First-principles data

initially bare Nb(110), after adsorbing 26.1 H per nm², 0.92 nm² cell
functional: r2SCAN+rVV10
mean Bader charge before the modification (surface Nb bonded to 1 H of the added atoms): 0.07 e
mean Bader charge after the modification (surface Nb bonded to 1 H of the added atoms): 0.26 e
mean length of the intact back bonds to Nb before the modification (surface Nb bonded to 1 H of the added atoms): 2.841 Å
mean length of the intact back bonds to Nb after the modification (surface Nb bonded to 1 H of the added atoms): 2.898 Å

initially clean Ag(111) after adsorption of 3.5 N atoms per nm², cell area 0.86 nm²
functional: r2SCAN+rVV10
remark: a rebuilt layer, which a real surface needn't reach
mean Bader charge before the modification (surface Ag bonded to 1 N of the added atoms): -0.02 e
mean Bader charge after the modification (surface Ag bonded to 1 N of the added atoms): 0.17 e
mean length of the intact back bonds to Ag before the modification (surface Ag bonded to 1 N of the added atoms): 2.881 Å
mean length of the intact back bonds to Ag after the modification (surface Ag bonded to 1 N of the added atoms): 2.899 Å

initially clean Ru(10$\bar{1}$0) after adsorption of 8.7 S atoms per nm², cell area 0.92 nm²
functional: r2SCAN+rVV10
remark: r2SCAN+rVV10's magnetism here may be an artefact
mean Bader charge before the modification (surface Ru bonded to 1 S of the added atoms): -0.03 e
mean Bader charge after the modification (surface Ru bonded to 1 S of the added atoms): 0.14 e
mean length of the intact back bonds to Ru before the modification (surface Ru bonded to 1 S of the added atoms): 2.642 Å
mean length of the intact back bonds to Ru after the modification (surface Ru bonded to 1 S of the added atoms): 2.650 Å

initially bare VN(100) after substitution of 6.0 N per nm², each by 3 Cl, cell area 0.67 nm²
functional: r2SCAN+rVV10
remark: a rebuilt layer, which a real surface needn't reach; its electronic state is in doubt
mean Bader charge before the modification (surface V bonded to 1 Cl of the added atoms): 1.64 e
mean Bader charge after the modification (surface V bonded to 1 Cl of the added atoms): 1.67 e
mean length of the intact back bonds to N before the modification (surface V bonded to 1 Cl of the added atoms): 2.060 Å
mean length of the intact back bonds to N after the modification (surface V bonded to 1 Cl of the added atoms): 2.064 Å

silicon (100) surface, initially bare with p(2×2) buckled dimers, with 10.2 × 10¹⁴ N atoms/cm² adsorbed, cell area 1.18 nm²
functional: r2SCAN+rVV10
remark: a rebuilt layer, which a real surface needn't reach
mean Bader charge before the modification (lifted surface Si bonded to 2 N of the added atoms): 0.32 e
mean Bader charge after the modification (lifted surface Si bonded to 2 N of the added atoms): 1.21 e
mean length of the intact back bonds to Si before the modification (lifted surface Si bonded to 2 N of the added atoms): 2.338 Å
mean length of the intact back bonds to Si after the modification (lifted surface Si bonded to 2 N of the added atoms): 2.478 Å

a rearranged form of hydroxylated tetragonal SrTiO3(001), SrO-ended, with OH that bridge two Sr and lattice OH, after replacing 5.0 OH per nm² by Br, 1.21 nm² cell
functional: r2SCAN+rVV10
remark: a rebuilt layer, which a real surface needn't reach
mean Bader charge before the modification (lifted surface Sr bonded to 4 Br of the added atoms): 1.63 e
mean Bader charge after the modification (lifted surface Sr bonded to 4 Br of the added atoms): 1.63 e
mean length of the intact back bonds to O before the modification (lifted surface Sr bonded to 4 Br of the added atoms): 2.550 Å
mean length of the intact back bonds to O after the modification (lifted surface Sr bonded to 4 Br of the added atoms): 2.587 Å

germanium (111), monolayer hydrogen-terminated (one H per top Ge atom), after 4.8 H per nm² are replaced by bromine, cell area 1.25 nm²
functional: r2SCAN+rVV10
mean Bader charge before the modification (surface Ge bonded to 1 Br of the added atoms): 0.31 e
mean Bader charge after the modification (surface Ge bonded to 1 Br of the added atoms): 0.40 e
mean length of the intact back bonds to Ge before the modification (surface Ge bonded to 1 Br of the added atoms): 2.438 Å
mean length of the intact back bonds to Ge after the modification (surface Ge bonded to 1 Br of the added atoms): 2.440 Å

a-TiO$_{2}$(001) (a = anatase), initially bare, with 3.1 O per nm² each replaced by 2 Br, cell area 1.28 nm²
functional: r2SCAN+rVV10
remark: a rebuilt layer, which a real surface needn't reach; the starting surface has a lower form
mean Bader charge before the modification (lifted surface Ti bonded to 3 Br of the added atoms): 2.29 e
mean Bader charge after the modification (lifted surface Ti bonded to 3 Br of the added atoms): 2.10 e
mean length of the intact back bonds to O before the modification (lifted surface Ti bonded to 3 Br of the added atoms): 1.936 Å
mean length of the intact back bonds to O after the modification (lifted surface Ti bonded to 3 Br of the added atoms): 1.863 Å

initially bare Ir(100), after adsorbing 6.8 Br per nm², 1.18 nm² cell
functional: r2SCAN+rVV10
mean Bader charge before the modification (surface Ir bonded to 1 Br of the added atoms): -0.06 e
mean Bader charge after the modification (surface Ir bonded to 1 Br of the added atoms): 0.09 e
mean length of the intact back bonds to Ir before the modification (surface Ir bonded to 1 Br of the added atoms): 2.673 Å
mean length of the intact back bonds to Ir after the modification (surface Ir bonded to 1 Br of the added atoms): 2.684 Å

InP(110) slab, initially bare, with I surface coverage of 5.4 atoms per square nanometre, cell area 1.47 nm²
functional: r2SCAN+rVV10
remark: a rebuilt layer, which a real surface needn't reach
mean Bader charge before the modification (surface In bonded to 1 I of the added atoms): 0.90 e
mean Bader charge after the modification (surface In bonded to 1 I of the added atoms): 0.97 e
mean length of the intact back bonds to P before the modification (surface In bonded to 1 I of the added atoms): 2.538 Å
mean length of the intact back bonds to P after the modification (surface In bonded to 1 I of the added atoms): 2.550 Å

GaN(10$\bar{1}$0) with 8.1 × 10¹⁴ HF cm⁻² adsorbed, terminated by one F on each top Ga and one H on each top N, cell area 0.99 nm²
functional: r2SCAN+rVV10
remark: a rebuilt layer, which a real surface needn't reach
mean Bader charge before the modification (lifted surface Ga bonded to 3 F of the added atoms): 1.80 e
mean Bader charge after the modification (lifted surface Ga bonded to 3 F of the added atoms): 2.17 e

initially clean Mo(100) after adsorption of 2.5 Br atoms per nm², cell area 0.79 nm²
functional: r2SCAN+rVV10
remark: r2SCAN+rVV10's magnetism here may be an artefact
mean Bader charge before the modification (surface Mo bonded to 1 Br of the added atoms): -0.10 e
mean Bader charge after the modification (surface Mo bonded to 1 Br of the added atoms): 0.04 e
mean length of the intact back bonds to Mo before the modification (surface Mo bonded to 1 Br of the added atoms): 2.713 Å
mean length of the intact back bonds to Mo after the modification (surface Mo bonded to 1 Br of the added atoms): 2.817 Å

ZrN(100) slab, initially bare, with S surface coverage of 14.3 atoms per square nanometre, cell area 0.84 nm²
functional: r2SCAN+rVV10
remark: a rebuilt layer, which a real surface needn't reach; its electronic state is in doubt; the slab may be too thin
mean Bader charge before the modification (lifted surface N bonded to 1 S of the added atoms): -1.93 e
mean Bader charge after the modification (lifted surface N bonded to 1 S of the added atoms): -1.48 e
mean length of the intact back bonds to Zr before the modification (lifted surface N bonded to 1 S of the added atoms): 2.293 Å
mean length of the intact back bonds to Zr after the modification (lifted surface N bonded to 1 S of the added atoms): 2.155 Å

a rearranged form of bare monoclinic ZrO2(001), after adsorbing 11.2 HF per nm², 1.07 nm² cell
functional: r2SCAN+rVV10
remark: a rebuilt layer, which a real surface needn't reach
mean Bader charge before the modification (surface Zr bonded to 2 F of the added atoms): 2.62 e
mean Bader charge after the modification (surface Zr bonded to 2 F of the added atoms): 2.75 e
mean length of the intact back bonds to O before the modification (surface Zr bonded to 2 F of the added atoms): 2.133 Å
mean length of the intact back bonds to O after the modification (surface Zr bonded to 2 F of the added atoms): 2.200 Å

fluorinated MgO(111), with 13.1 bridging F per nm², after adsorbing 8.7 HF per nm², 0.92 nm² cell
functional: r2SCAN+rVV10
remark: a rebuilt layer, which a real surface needn't reach
mean Bader charge before the modification (lifted surface O bonded to 1 H of the added atoms): -1.73 e
mean Bader charge after the modification (lifted surface O bonded to 1 H of the added atoms): -1.42 e
mean length of the intact back bonds to Mg before the modification (lifted surface O bonded to 1 H of the added atoms): 2.101 Å
mean length of the intact back bonds to Mg after the modification (lifted surface O bonded to 1 H of the added atoms): 1.961 Å

Br-substituted hexagonal La$_{2}$O$_{3}$(0001), initially bare, with 3.3 O per nm² each swapped for 2 Br, cell area 1.20 nm²
functional: r2SCAN+rVV10
remark: a rebuilt layer, which a real surface needn't reach
mean Bader charge before the modification (surface La bonded to 3 Br of the added atoms): 2.09 e
mean Bader charge after the modification (surface La bonded to 3 Br of the added atoms): 2.03 e
mean length of the intact back bonds to O before the modification (surface La bonded to 3 Br of the added atoms): 2.597 Å
mean length of the intact back bonds to O after the modification (surface La bonded to 3 Br of the added atoms): 2.356 Å

initially bare 4H-SiC(11-20), after adsorbing 3.7 H per nm², 1.07 nm² cell
functional: r2SCAN+rVV10
mean Bader charge before the modification (surface Si bonded to 1 H of the added atoms): 2.76 e
mean Bader charge after the modification (surface Si bonded to 1 H of the added atoms): 2.89 e
mean length of the intact back bonds to C before the modification (surface Si bonded to 1 H of the added atoms): 1.796 Å
mean length of the intact back bonds to C after the modification (surface Si bonded to 1 H of the added atoms): 1.876 Å

HfN(100) slab, initially bare, with F surface coverage of 14.7 atoms per square nanometre, cell area 0.81 nm²
functional: r2SCAN+rVV10
remark: a rebuilt layer, which a real surface needn't reach; r2SCAN+rVV10's magnetism here may be an artefact
mean Bader charge before the modification (surface Hf bonded to 1 F of the added atoms): 2.04 e
mean Bader charge after the modification (surface Hf bonded to 1 F of the added atoms): 2.47 e
mean length of the intact back bonds to N before the modification (surface Hf bonded to 1 F of the added atoms): 2.238 Å
mean length of the intact back bonds to N after the modification (surface Hf bonded to 1 F of the added atoms): 2.248 Å

initially clean Pd(111) after adsorption of 5.1 O atoms per nm², cell area 0.79 nm²
functional: r2SCAN+rVV10
remark: a rebuilt layer, which a real surface needn't reach; its electronic state is in doubt; r2SCAN+rVV10's magnetism here may be an artefact
mean Bader charge before the modification (surface Pd bonded to 1 O of the added atoms): -0.03 e
mean Bader charge after the modification (surface Pd bonded to 1 O of the added atoms): 0.24 e
mean length of the intact back bonds to Pd before the modification (surface Pd bonded to 1 O of the added atoms): 2.753 Å
mean length of the intact back bonds to Pd after the modification (surface Pd bonded to 1 O of the added atoms): 2.737 Å

OH/H-terminated AlN(10$\bar{1}$0) (OH on every top Al, H on every top N) with 6.5 OH nm⁻² exchanged for Br, cell area 0.93 nm²
functional: r2SCAN+rVV10
remark: the starting surface has a lower form
mean Bader charge before the modification (surface Al bonded to 1 Br of the added atoms): 2.52 e
mean Bader charge after the modification (surface Al bonded to 1 Br of the added atoms): 2.47 e
mean length of the intact back bonds to N before the modification (surface Al bonded to 1 Br of the added atoms): 1.893 Å
mean length of the intact back bonds to N after the modification (surface Al bonded to 1 Br of the added atoms): 1.892 Å

α-quartz SiO2(10-10) with 7.6 vicinal silanols per nm², after adsorbing 0.8 HF per nm², 1.31 nm² cell
functional: r2SCAN+rVV10
mean Bader charge before the modification (surface Si bonded to 1 F of the added atoms): 3.36 e
mean Bader charge after the modification (surface Si bonded to 1 F of the added atoms): 3.37 e
mean length of the intact back bonds to O before the modification (surface Si bonded to 1 F of the added atoms): 1.612 Å
mean length of the intact back bonds to O after the modification (surface Si bonded to 1 F of the added atoms): 1.602 Å

initially clean α-MoO$_{3}$(010) surface after adsorption of 5.4 HBr molecules per nm², cell area 1.29 nm²
functional: r2SCAN+rVV10
remark: a rebuilt layer, which a real surface needn't reach; the slab may be too thin
mean Bader charge before the modification (surface Mo bonded to 1 Br of the added atoms): 2.80 e
mean Bader charge after the modification (surface Mo bonded to 1 Br of the added atoms): 2.66 e
mean length of the intact back bonds to O before the modification (surface Mo bonded to 1 Br of the added atoms): 1.953 Å
mean length of the intact back bonds to O after the modification (surface Mo bonded to 1 Br of the added atoms): 1.923 Å